Simulation summary

With r²SCAN+rVV10, we obtain for C₆H₁₈Cl₄N₂Pt in P2₁/c, monoclinic a C11 of 29.6 GPa, a C12 of 5.9 GPa, a C13 of 8.1 GPa, a C22 of 18.0 GPa, a C23 of 9.7 GPa and a C33 of 21.0 GPa.
With r²SCAN+rVV10, we obtain for C₁₈H₃₀CdN₄O₆S₂ in P-1, triclinic a C11 of 35.0 GPa, a C12 of 11.5 GPa, a C13 of 15.4 GPa, a C22 of 35.3 GPa, a C23 of 9.9 GPa and a C33 of 31.4 GPa.
With DFT-r2SCAN, we obtain for Ba₂InGe in P2₁/m, monoclinic a C46 of 5.0 GPa.
Calculations on RbOH in Cmc2₁, orthorhombic with DFT-r2SCAN yield a C44 of 15.6 GPa, a C55 of 21.2 GPa and a C66 of 6.4 GPa.
With r²SCAN+U, we obtain for YFeGe₂O₇ in C2/m, monoclinic a C11 of 253 GPa, a C12 of 112 GPa, a C13 of 95.4 GPa, a C22 of 140 GPa, a C23 of 69.7 GPa and a C33 of 196 GPa.
Calculations on Gd₄Ni₆Al₂₃ in C2/m, monoclinic with DFT-r2SCAN yield a C11 of 184 GPa, a C12 of 49.2 GPa, a C13 of 68.2 GPa, a C22 of 210 GPa, a C23 of 76.5 GPa and a C33 of 165 GPa.
Calculations on CaLaAu₂Zn₂ in P-3m1, trigonal with DFT-r2SCAN yield a C11 of 121 GPa, a C12 of 74.8 GPa, a C13 of 43.4 GPa, a C33 of 57.8 GPa, a C44 of 10.1 GPa and a C14 of -0.4 GPa.
Calculations on ScHfRu in Amm2 with DFT-r2SCAN yield a C11 of 193 GPa, a C12 of 62.3 GPa, a C13 of 80.9 GPa, a C22 of 253 GPa, a C23 of 81.3 GPa and a C33 of 207 GPa.
Calculations on Hg₂Ge₂As₃P in C2, monoclinic with r²SCAN+rVV10 yield a C44 of 41.8 GPa, a C55 of 27.7 GPa, a C66 of 45.9 GPa, a C15 of -12.7 GPa, a C25 of 1.5 GPa and a C35 of 9.7 GPa.
Calculations on ScFe2In in Pmma with DFT-r2SCAN yield a C11 of 185 GPa, a C12 of 76.0 GPa, a C13 of 35.1 GPa, a C22 of 162 GPa, a C23 of 66.1 GPa and a C33 of 161 GPa.
With r²SCAN+U, we obtain for La₂MgMoO₆ in P-1, triclinic a C45 of 9.1 GPa, a C46 of -3.3 GPa and a C56 of 6.7 GPa.
Calculations on Hg₂Br₃F in C2/m, monoclinic with r²SCAN+rVV10 yield a C44 of 7.7 GPa, a C55 of 3.8 GPa, a C66 of 6.6 GPa, a C15 of -3.7 GPa, a C25 of -4.3 GPa and a C35 of -5.1 GPa.
Calculations on Co₆Al₅Ge in Cmmm, orthorhombic with DFT-r2SCAN yield a C11 of 364 GPa, a C12 of 75.7 GPa, a C13 of 127 GPa, a C22 of 362 GPa, a C23 of 128 GPa and a C33 of 291 GPa.
Calculations on Sn₂Se₃ in Pnma, orthorhombic with r²SCAN+rVV10 (remark: elastically unstable) yield a C44 of 18.1 GPa, a C55 of 19.9 GPa and a C66 of -4.3 GPa.
With DFT-r2SCAN, we obtain for YMg₁₁Pd in C2/m, monoclinic a C46 of 0.2 GPa.
Calculations on SrP₁₅ in P-1, triclinic with r²SCAN+rVV10 yield a C44 of 16.3 GPa, a C55 of 19.9 GPa, a C66 of 35.4 GPa, a C14 of -5.3 GPa, a C15 of -3.6 GPa and a C16 of 12.7 GPa.
With DFT-r2SCAN, we obtain for LiIrSn₄ in I4/mcm, tetragonal a C11 of 177 GPa, a C12 of 39.5 GPa, a C13 of 32.8 GPa, a C33 of 159 GPa, a C44 of 45.0 GPa and a C66 of 61.7 GPa.
With DFT-r2SCAN, we obtain for Y₅AgSe₄ in C2/m, monoclinic a C46 of -18.7 GPa.
Calculations on Ba₂CuScO₄ in P4/mmm, tetragonal with DFT-r2SCAN yield a C11 of 179 GPa, a C12 of 56.0 GPa, a C13 of 49.3 GPa, a C33 of 209 GPa, a C44 of 17.1 GPa and a C66 of 62.1 GPa.
Calculations on Ti8Al3 in C2/m with DFT-r2SCAN yield a C11 of 185 GPa, a C12 of 91.0 GPa, a C13 of 51.3 GPa, a C22 of 159 GPa, a C23 of 93.4 GPa and a C33 of 185 GPa.
Calculations on MgZn(SO₄)₂ in P2₁/c, monoclinic with DFT-r2SCAN yield a C11 of 128 GPa, a C12 of 68.4 GPa, a C13 of 34.8 GPa, a C22 of 183 GPa, a C23 of 50.8 GPa and a C33 of 111 GPa.
Calculations on RbNbO₃ in P-1, triclinic with DFT-r2SCAN yield a C45 of -2.0 GPa, a C46 of -7.0 GPa and a C56 of -0.5 GPa.
Calculations on Zr₂TiNi₃PdAs₄ in Pm, monoclinic with DFT-r2SCAN yield a C44 of 70.5 GPa, a C55 of 50.3 GPa, a C66 of 68.0 GPa, a C15 of 0.9 GPa, a C25 of -7.5 GPa and a C35 of -5.0 GPa.
Calculations on LaScZn10 in Pmmm with DFT-r2SCAN yield a C11 of 175 GPa, a C12 of 61.9 GPa, a C13 of 46.3 GPa, a C22 of 139 GPa, a C23 of 56.1 GPa and a C33 of 152 GPa.